DFT results

Compound	Symmetry	System	Functional	Result
ordered AlP0.75As0.25	Amm2	-4.5% biaxial strain in the (010) plane, other dimensions held	r²SCAN	average nearest-neighbor distance ⟨dNN⟩ 2.306 Å; shortest Al–neighbor distance in the first coordination shell 2.297 Å; longest center-to-vertex distance in the Al coordination polyhedron 2.371 Å
RhPd2In3	P4/mmm	-	r²SCAN+SOC	calculated energy band gap 0.00 eV
Hf4VS6Se4	P3m1	on the lattice of Hf4ZrS6Se4	rVV10	total magnetic moment per atom 0.07 μB per atom
ZrVBi	I4/mmm	-	HSE12s	calculated energy band gap 0.00 eV